Computed values

CsRb2HTe (P4/mmm); r²SCAN+rVV10 shifted to the HSE06 gap; n(E ⊥ c) at 589 nm: 2.08; nc(589 nm): 2.10
C19H16N2O2S (P-1); r²SCAN+rVV10 shifted to the HSE06 gap; index of refraction at 26° to the a-axis for a wavelength of 589 nm: 1.57; n(589 nm) at 33° from the b axis: 2.09; refractive index n for 589 nm light polarised at 20° to the c axis: 2.28
NaCe2Br6 (P-31m); r²SCAN+U shifted to the HSE06 gap; n(E ⊥ c) at 589 nm: 1.92; nc(589 nm): 1.85
tetragonal dimagnesium titanate; r²SCAN shifted to the HSE06 gap; n(E ⊥ c) at 589 nm: 1.97; nc(589 nm): 1.96; vs experiment: Mg2TiO4 (cubic, Fd-3m): refractive index = 1.959 (at 589 nm)
Cs2Ca2BiAs (P4mm); r²SCAN shifted to the HSE06 gap + spin-orbit coupling; n(E ⊥ c) at 589 nm: 3.07; nc(589 nm): 3.47
β-Zr2N2S; r²SCAN shifted to the HSE06 gap; n(E ⊥ c) at 589 nm: 2.99; nc(589 nm): 2.97
Ac6WO12 (R-3); r²SCAN shifted to the HSE06 gap; n(E ⊥ c) at 589 nm: 2.07; nc(589 nm): 2.03
ordered Sr0.75Ca0.25I2 (R-3m); r²SCAN+rVV10 shifted to the HSE06 gap; n(E ⊥ c) at 589 nm: 1.94; nc(589 nm): 1.92
Tl5SbSe4 (C2/m); r²SCAN+rVV10 shifted to the HSE06 gap; refractive index at 589 nm for light polarized almost perpendicular to the bc plane: 4.19; refractive index along the b axis at 589 nm: 5.43; refractive index n for 589 nm light polarised at 4° to the c axis: 5.37
Rb6Pd3Br4Cl8 (Amm2); r²SCAN+rVV10 shifted to the HSE06 gap; refractive index n along [100] at λ = 589 nm: 1.62; refractive index along the b axis at 589 nm: 1.84; nc(589 nm): 1.90
CsMgPdCl6 (C2); r²SCAN+rVV10 shifted to the HSE06 gap; index of refraction at 17° to the a-axis for a wavelength of 589 nm: 1.84; refractive index n for 589 nm light polarised at 19° to the c axis: 1.88; refractive index along the b axis at 589 nm: 1.91
C8H5MnO3 (P21/c); r²SCAN+rVV10 shifted to the HSE06 gap; refractive index n for 589 nm light polarised at 46° to the c axis: 1.84; index of refraction at 17° to the a-axis for a wavelength of 589 nm: 1.87; refractive index along the b axis at 589 nm: 1.89